compound & symmetry & system & theory & remark & result \\
\hline
RhIrPt$_2$ & F222, No. 22 & - & DFT-PBEsol & - & density of states within about 0.4 eV of the Fermi level 1.357 states/eV per atom; shear modulus (Hill average) 142.7 GPa; Young's modulus (Hill average) 372.0 GPa; energy of mixing from RhPt3 and RhIr3 in the I4/mmm structure 30.28 meV/atom; Poisson's ratio (Hill average) 0.304; longitudinal speed of sound in a polycrystal 5.059 km/s \\
NiCu$_2$Al$_3$ & P4/mmm, No. 123 & - & DFT (LDA) & - & density of states within about 0.4 eV of the Fermi level 0.233 states/eV per atom \\
Y$_2$Sc$_3$In$_3$N$_8$ & Cmm2, No. 35 & neutral Sc vacancy (site 1 of 2), 32 atoms per supercell, pure elements as reference & DFT (LDA) & doubtful: it includes the strain energy of another functional's geometry & formation energy 9.30 eV \\
Sn$_3$Si$_3$C$_2$ & Pmm2, No. 25 & - & DFT (r2SCAN) & - & density of states within about 0.4 eV of the Fermi level 0.153 states/eV per atom \\
Sn3GeSi2N8 & R3m & neutral Si-on-N antisite (next to 1 Ge), 28-atom cell, from the pure elements & optB88-vdW & doubtful: it includes the strain energy of another functional's geometry & formation energy 7.22 eV \\
Mg$_2$CdZnO$_4$ & Pm, No. 6 & neutral antisite Mg on the Cd sublattice (site 2 of 2), 32 atoms per supercell, pure elements as reference & r2SCAN+D3(BJ) & doubtful: it includes the strain energy of another functional's geometry & formation energy -3.53 eV \\
PtAuGa2 & P-3m1 & Cu substituting for Au, 1 in 9 & hybrid DFT (HSE06) & - & substitution energy 0.48 eV \\
Zr$_3$PdNiCuAl$_3$ & P$\bar{6}$, No. 174 & - & hybrid DFT (HSE06) & - & density of states within about 0.4 eV of the Fermi level 0.465 states/eV per atom \\
Co$_3$Al$_2$Si(1 1 0) slab & P4/mmm, No. 123 & t$_{film}$ = 5.9 Å & MACE-MPA-0 (machine-learned potential) & - & surface energy 1.74 J/m² \\
Zr5Al2Sb & Fmmm & neutral Al vacancy, 32-atom cell, from the pure elements & DFT-PBEsol & - & formation energy 2.50 eV \\
PdNi7GeSi7 & Pm & - & HSE12 & - & density of states within about 0.4 eV of the Fermi level 0.193 states/eV per atom \\
TaCo$_2$ & Fd$\bar{3}$m, No. 227 & Li atom occupying a Ta lattice site, sublattice concentration 1/8 & hybrid DFT (HSE06) & doubtful & substitution energy -0.39 eV \\
SrRh$_2$Sn$_2$ & Cmme, No. 67 & Bi atom occupying a Sn lattice site (5-fold site), sublattice concentration 1/12 & HSEsol & - & density of states within about 0.4 eV of the Fermi level 0.453 states/eV per atom \\
Eu2PI & R-3m & (11-20) surface, 6.4 Å film & DFT-PBEsol & - & work function 2.75 eV \\
In$_2$Ga$_2$BAs$_5$ & I$\bar{4}$m2, No. 119 & Bi atom occupying an As lattice site (next to 4 Ga), sublattice concentration 1/25 & DFT-PBEsol & - & substitution energy 1.16 eV \\
TaNb$_5$AsP$_5$ & P1, No. 1 & Te atom occupying an As lattice site, sublattice concentration 1/4 & PET-OMAD-S (machine-learned potential) & - & substitution energy 1.30 eV \\
GaAlBAs$_3$(0 1 0) slab & Cm, No. 8 & t$_{film}$ = 5.6 Å & hybrid DFT (HSE06) & - & calculated band gap 0.75 eV \\
NbSn$_2$S$_4$Se$_2$ & C2/m, No. 12 & - & rVV10 & - & density of states within about 0.2 eV of the Fermi level 0.320 states/eV per atom; shear modulus (Hill average) 20.18 GPa; Young's modulus (Hill average) 51.03 GPa; Poisson's ratio (Hill average) 0.264 \\
BaCuSn$_2$(0 0 1) slab & Cmcm, No. 63 & t$_{film}$ = 4.6 Å & DFT (r2SCAN) & - & density of states within about 0.2 eV of the Fermi level 0.612 states/eV per atom \\
Co$_2$PtNi$_2$ & R$\bar{3}$m, No. 166 & - & r2SCAN+rVV10 & - & density of states within about 0.2 eV of the Fermi level 1.039 states/eV per atom; spin polarisation near the Fermi level -73.37 %; largest spin moment on one atom 2.046 μB \\
Y$_3$O & P6$_3$22, No. 182 & neutral Y vacancy, simulation box of 24 atoms & DFT (r2SCAN) & - & density of states within about 0.4 eV of the Fermi level 1.084 states/eV per atom \\
Cd$_2$SSe & Pmm2, No. 25 & Ga atom occupying a Cd lattice site (site 5 of 6), sublattice concentration 1/16 & DFT-PBEsol & - & calculated widest gap near the Fermi level 0.472 eV; calculated gap between filled and empty levels 0.000 eV \\
IrRhSn & Pnma, No. 62 & - & DFT (LDA) & doubtful: it includes the strain energy of another functional's geometry & energy of mixing from Rh2Sn and Ir2Sn in the Pnma structure 3.657 meV/atom \\
KNaMg$_2$Bi$_2$ & P4mm, No. 99 & Te atom occupying a Bi lattice site (site 1 of 2), sublattice concentration 1/8 & DFT (r2SCAN) & - & lattice constant a 4.832 Å; lattice constant c 8.180 Å; mean distance from the doped site to its 4 nearest neighbours 2.969 Å; change in volume per atom 0.915 % \\